DFT results

Within PBE, Li$_{2}$Ag (space group R3m) is found to have a lowest optical phonon at the zone centre (negative if imaginary) of 123.6 cm⁻¹.

A (110)-oriented slab of CoFe (~8 Å thick, outermost Fe replaced by Ti) was studied in PBEsol, where its work function equals 4.34 eV.

Within PBE, Nb$_{4}$PBr(110) (space group P4mm) (t$_{film}$ = 7.1 Å) is found to have a density of states within about 0.2 eV of the Fermi level of 0.672 states/eV per atom.

A nanosheet of BiSbS$_{3}$ (space group R3m) (layer count 3) was studied in PET-OMat-S+D3(BJ) (machine-learned potential), where its cleavage energy equals 0.32 J/m2.

Within PBE+D3(BJ), ordered GaTe$_{0.5}$Se$_{0.5}$(11$\bar{2}$0) (space group R$\bar{3}$m) (t$_{film}$ = 4.0 Å) is found to have a work function of 4.87 eV.

Within PET-OMAD-S (machine-learned potential), WMo$_{6}$ (space group C2/m) is found to have a bulk modulus of 265 GPa.

Ti$_{2}$TaMo$_{3}$ (space group Cmmm) was studied in PET-OMAD-S (machine-learned potential), where its shear modulus (Hill average) equals 47.56 GPa and its Young's modulus (Hill average) equals 131.4 GPa.

Within PBE, Ni$_{2}$In$_{3}$(0001) (space group P$\bar{3}$m1) (t$_{film}$ = 10.6 Å) is found to have a work function of 3.91 eV.